Calculated properties

| crystal | symmetry | system | functional | remark | result |
|---|---|---|---|---|---|
| zinc-blende AlAs | F-43m | Ge on Al's site, charge +1, no free-carrier scattering, 1e20 defects/cm³, 300 K, relaxation-time approximation | PBEsol (partly with r2SCAN force constants) + T-matrix and Boltzmann transport | the same calculation in r2SCAN missed its lab check on dopants that give free carriers; the defect's scattering is probably a little low | phonon frequency (below which 50% of the heat is carried) 1.7 THz; phonon mean free path (below which 50% of the heat is carried) 310 nm |
| MgO | No. 225 | substitutional B impurity at the Mg site, charge state -1, off-center B, free-carrier scattering neglected, defect concentration 1×10²⁰ cm⁻³, 300 K, RTA | r2SCAN + T-matrix and Boltzmann transport | this method missed its lab check on dopants that give free carriers; the defect's scattering is probably a little low | phonon frequency (below which 50% of the heat is carried) 5.9 THz; phonon mean free path (below which 50% of the heat is carried) 23 nm |
| zinc-blende InP | - | substitutional I impurity at the P site, charge state +2, free-carrier scattering neglected, defect concentration 1 × 10²⁰ cm⁻³, T = 300 K, RTA | HSE06 (partly with r2SCAN force constants) + T-matrix and Boltzmann transport | the same calculation in r2SCAN missed its lab check on dopants that give free carriers; the defect's scattering is probably a little low | phonon frequency (below which 50% of the heat is carried) 0.78 THz; phonon mean free path (below which 50% of the heat is carried) 760 nm |
| 3C-SiC | - | substitutional Pt impurity at the C site, uncharged defects at 1E20/cm3, 300 K, relaxation-time approx. | HSE06 (partly with r2SCAN force constants) + T-matrix and Boltzmann transport | the same calculation in r2SCAN missed its lab check; from a small supercell, whose images affect the defect strongly | phonon frequency (below which 50% of the heat is carried) 5.8 THz; phonon mean free path (below which 50% of the heat is carried) 96 nm |
| zinc-blende BP | No. 216 | C at an interstitial site, charge state +1, 1 unpaired electron, free-carrier scattering neglected, defect concentration 1 × 10²⁰ cm⁻³, T = 300 K, RTA | r2SCAN + T-matrix and Boltzmann transport | this method missed its lab check on dopants that give free carriers; leaves out scattering by the defect's spin or reorientation | phonon frequency (below which 50% of the heat is carried) 3.4 THz; phonon mean free path (below which 50% of the heat is carried) 800 nm |
| zinc-blende InAs | - | substitutional Sc impurity at the In site, uncharged defects at 1E20/cm3, 300 K, relaxation-time approx. | PBEsol (partly with r2SCAN force constants) + T-matrix and Boltzmann transport | the same calculation in r2SCAN missed its lab check; the host's gap nearly or wholly closes in this functional | phonon frequency (below which 50% of the heat is carried) 0.86 THz; phonon mean free path (below which 50% of the heat is carried) 290 nm |
| zinc-blende GeSi | - | substitutional Zr impurity at the Si site, 300 K, relaxation time approx., ordered approximant, 1e20 defects/cc, charge state 0, Zr in its relaxed off-site position | HSE06 (partly with r2SCAN force constants) + T-matrix and Boltzmann transport | the same calculation in r2SCAN missed its lab check; from a small supercell, whose images affect the defect strongly; the real, disordered material conducts heat much less well | phonon frequency (below which 50% of the heat is carried) 1.2 THz; phonon mean free path (below which 50% of the heat is carried) 1000 nm |
| BN | No. 216 | substitutional F impurity at the N site, uncharged defects at 1E20/cm3, 300 K, relaxation-time approx. | HSE06 (partly with r2SCAN force constants) + T-matrix and Boltzmann transport | the same calculation in r2SCAN missed its lab check; from a small supercell, whose images affect the defect strongly; rough, as a distortion around the defect is nearly unstable | phonon frequency (below which 50% of the heat is carried) 10 THz; phonon mean free path (below which 50% of the heat is carried) 110 nm |
| wurtzite AlN | No. 186 | substitutional Pt impurity at the Al site, charge state -3, off-center Pt, free-carrier scattering neglected, defect concentration 1×10²⁰ cm⁻³, 300 K, RTA | HSE06 (partly with r2SCAN force constants) + T-matrix and Boltzmann transport | the same calculation in r2SCAN missed its lab check on dopants that give free carriers; the defect's scattering is probably a little low | phonon frequency (below which 50% of the heat is carried) 6.0 THz; phonon mean free path (below which 50% of the heat is carried) 42 nm |
| rutile SnO₂ | No. 136 | substitutional In impurity at the Sn site, charge state -1, free-carrier scattering neglected, defect concentration 1 × 10²⁰ cm⁻³, T = 300 K, RTA | HSE06 (partly with r2SCAN force constants) + T-matrix and Boltzmann transport | the same calculation in r2SCAN missed its lab check on dopants that give free carriers; the defect's scattering is probably a little low | phonon frequency (below which 50% of the heat is carried) 3.0 THz; phonon mean free path (below which 50% of the heat is carried) 85 nm |
| diamond cubic Si | No. 227 | Er on a lattice site, charge state -1, off-center Er, free-carrier scattering neglected, defect concentration 1×10²⁰ cm⁻³, 300 K, RTA | PBEsol (partly with r2SCAN force constants) + T-matrix and Boltzmann transport | the same calculation in r2SCAN missed its lab check on dopants that give free carriers; from a small supercell, whose images affect the defect strongly; rough, as it relaxed to another structure than r2SCAN's; that move may be an artifact of one k-point; rough, as its distortion may be an artifact of one k-point | phonon frequency (below which 50% of the heat is carried) 2.3 THz; phonon mean free path (below which 50% of the heat is carried) 44 nm |
| ZnInGaO4 | R3m | B on Zn's site, ordered model, charge +1, no free-carrier scattering, 1e20 defects/cm³, 300 K, relaxation-time approximation | PBEsol (partly with r2SCAN force constants) + T-matrix and Boltzmann transport | the same calculation in r2SCAN missed its lab check on dopants that give free carriers; the defect's scattering is probably a little low; the real, disordered material conducts heat much less well | phonon frequency (below which 50% of the heat is carried) 1.3 THz; phonon mean free path (below which 50% of the heat is carried) 280 nm |
| c-In₂O₃ | - | substitutional Nb impurity at the In site, In site with C2 symmetry, charge state +2, free-carrier scattering neglected, defect concentration 1 × 10²⁰ cm⁻³, at 300 K, within the RTA | PBEsol (partly with r2SCAN force constants) + T-matrix and Boltzmann transport | the same calculation in r2SCAN missed its lab check on dopants that give free carriers; the defect's scattering is probably a little low | phonon frequency (below which 50% of the heat is carried) 1.4 THz; phonon mean free path (below which 50% of the heat is carried) 130 nm |
| alpha-Al2O3 | R-3c | C on O's site, charge -2, no free-carrier scattering, 1e20 defects/cm³, 300 K, relaxation-time approximation | HSE06 (partly with r2SCAN force constants) + T-matrix and Boltzmann transport | the same calculation in r2SCAN missed its lab check on dopants that give free carriers; the defect's scattering is probably a little low; the change in the bonds probably reaches beyond the atoms calculated | phonon frequency (below which 50% of the heat is carried) 4.4 THz; phonon mean free path (below which 50% of the heat is carried) 63 nm |
| C | Fd-3m | Pt on C's site, charge +1, 1 unpaired electron, no free-carrier scattering, 1e20 defects/cm³, 300 K, relaxation-time approximation | HSE06 (partly with r2SCAN force constants) + T-matrix and Boltzmann transport | the same calculation in r2SCAN missed its lab check on dopants that give free carriers; leaves out scattering by the defect's spin or reorientation; rough, as its electronic state depends on the k-points; the force constants are rough | phonon frequency (below which 50% of the heat is carried) 15 THz; phonon mean free path (below which 50% of the heat is carried) 82 nm |
| β-Ga₂O₃ | No. 12 | at 300 K within the relaxation time approximation | HSE06 (partly with r2SCAN force constants) + Boltzmann transport (3- and 4-phonon and isotope scattering) | - | phonon frequency (below which 10% of the heat is carried) 0.74 THz; phonon frequency (below which 50% of the heat is carried) 2.3 THz; phonon frequency (below which 90% of the heat is carried) 6.6 THz |
| c-BAs | - | Fe at an interstitial site, neutral defect with 2 unpaired electrons, concentration 1 × 10²⁰ cm⁻³, T = 300 K, RTA | HSE06 (partly with r2SCAN force constants) + T-matrix and Boltzmann transport | the same calculation in r2SCAN missed its lab check; leaves out scattering by the defect's spin or reorientation; from a small supercell, whose images affect the defect strongly | phonon frequency (below which 50% of the heat is carried) 2.4 THz; phonon mean free path (below which 50% of the heat is carried) 590 nm |
| alpha-BeO | - | substitutional Si impurity at the Be site, charge state +2, free-carrier scattering neglected, defect concentration 1 × 10²⁰ cm⁻³, T = 300 K, RTA | r2SCAN + T-matrix and Boltzmann transport | this method missed its lab check on dopants that give free carriers; the defect's scattering is probably a little low | phonon frequency (below which 50% of the heat is carried) 7.3 THz; phonon mean free path (below which 50% of the heat is carried) 65 nm |
| zinc-blende GaP | No. 216 | substitutional As impurity at the Ga site, charge state +2, free-carrier scattering neglected, defect concentration 1 × 10²⁰ cm⁻³, T = 300 K, RTA | PBEsol (partly with r2SCAN force constants) + T-matrix and Boltzmann transport | the same calculation in r2SCAN missed its lab check on dopants that give free carriers; the defect's scattering is probably a little low | phonon frequency (below which 50% of the heat is carried) 1.8 THz; phonon mean free path (below which 50% of the heat is carried) 730 nm |
| monoclinic HfO2 | P21/c | Nb on Hf's site, charge +1, no free-carrier scattering, 1e20 defects/cm³, 300 K, relaxation-time approximation | HSE06 (partly with r2SCAN force constants) + T-matrix and Boltzmann transport | the same calculation in r2SCAN missed its lab check on dopants that give free carriers; the defect's scattering is probably a little low; the host's anharmonic force constants fit less well than usual | phonon frequency (below which 50% of the heat is carried) 2.3 THz; phonon mean free path (below which 50% of the heat is carried) 42 nm |
| zinc-blende AlP | No. 216 | substitutional Y impurity at the Al site, uncharged defects at 1E20/cm3, 300 K, relaxation-time approx. | r2SCAN + T-matrix and Boltzmann transport | this method missed its lab check | phonon frequency (below which 50% of the heat is carried) 4.1 THz; phonon mean free path (below which 50% of the heat is carried) 79 nm |
| zinc-blende GaAs | - | substitutional Sc impurity at the Ga site, uncharged defects at 1E20/cm3, 300 K, relaxation-time approx. | PBEsol (partly with r2SCAN force constants) + T-matrix and Boltzmann transport | the same calculation in r2SCAN missed its lab check; from a small supercell, whose images affect the defect strongly | phonon frequency (below which 50% of the heat is carried) 1.4 THz; phonon mean free path (below which 50% of the heat is carried) 110 nm |
| wurtzite GaN | P63mc | B on Ga's site, neutral, 1e20 defects/cm³, 300 K, relaxation-time approximation | PBEsol (partly with r2SCAN force constants) + T-matrix and Boltzmann transport | the same calculation in r2SCAN missed its lab check; from a small supercell, whose images affect the defect strongly | phonon frequency (below which 50% of the heat is carried) 2.4 THz; phonon mean free path (below which 50% of the heat is carried) 670 nm |
| β-Si₃N₄ | No. 176 | substitutional In impurity at the Si site, charge state -1, free-carrier scattering neglected, defect concentration 1 × 10²⁰ cm⁻³, T = 300 K, RTA | r2SCAN + T-matrix and Boltzmann transport | this method missed its lab check on dopants that give free carriers; the defect's scattering is probably a little low; may not be converged in the phonon mesh; this method makes the pure crystal's conductivity far too high | phonon frequency (below which 50% of the heat is carried) 2.7 THz; phonon mean free path (below which 50% of the heat is carried) 76 nm |
| cubic ZnSe | - | substitutional Be impurity at the Zn site, uncharged defects at 1E20/cm3, 300 K, relaxation-time approx. | HSE06 (partly with r2SCAN force constants) + T-matrix and Boltzmann transport | the same calculation in r2SCAN missed its lab check; a lower structure may have been missed; this charge state may not be the stable one | phonon frequency (below which 50% of the heat is carried) 1.3 THz; phonon mean free path (below which 50% of the heat is carried) 110 nm |
| diamond-cubic Ge | No. 227 | Y on a lattice site, charge state -1, off-center Y, free-carrier scattering neglected, defect concentration 1×10²⁰ cm⁻³, 300 K, RTA | HSE06 (partly with r2SCAN force constants) + T-matrix and Boltzmann transport | the same calculation in r2SCAN missed its lab check on dopants that give free carriers; from a small supercell, whose images affect the defect strongly; rough, as an atom is too loosely held to be harmonic | phonon frequency (below which 50% of the heat is carried) 0.80 THz; phonon mean free path (below which 50% of the heat is carried) 780 nm |